DFT results

r2SCAN+rVV10 run on YGeSi (Cmcm) finished: density = 5.08 g/cm³, energy above competing phases = 114 meV/atom, cohesive energy = 4.99 eV/atom, states at Fermi level = 0.44 per eV per atom
PBEsol run on SrAl2ThO6 (I4/mmm, No. 139) finished: density = 7.29 g/cm³
r2SCAN run on Re4OsAl3 (P4/mmm) finished: volume = 14 Å³ per atom
r2SCAN+rVV10 run on RbCu2F5 (C2/c, No. 15) finished: largest altermagnetic splitting = 0.22 eV, mean altermagnetic splitting = 0.051 eV, lead of the best altermagnetic order over the best other = 4.8 meV per magnetic atom
r2SCAN run on RhIrTe4 (P-3m1, No. 164) finished: volume = 25 Å³ per atom
G₀W₀@r2SCAN (with r2SCAN's spin-orbit coupling added) run on rock salt CsF (Fm-3m, No. 225) finished: calculated least direct gap by G0W0 with spin-orbit coupling = 9.42 eV, calculated excess of the least direct gap over the band gap by G0W0 with spin-orbit coupling = 0.38 eV
r2SCAN+rVV10 run on KCuZnTe2 (I-4m2, No. 119) finished: density = 5.30 g/cm³, energy above competing phases = 32 meV/atom, cohesive energy = 2.97 eV/atom; vs experimental value: KCuZnTe2 (tetragonal, I4/mmm): density = 5.172 g/cm³ (X-ray density)
r2SCAN run on Ti2Ni2GeSi (P21/m, No. 11) finished: formation energy = -0.8 eV per atom